Crystal & Space group & Theory & Quadrupole coupling size (N) [MHz] & Highest NQR line (N) [MHz] \\
\hline
C32H24N2O2 & C2 & r2SCAN+rVV10 & 3.52 & 2.71 \\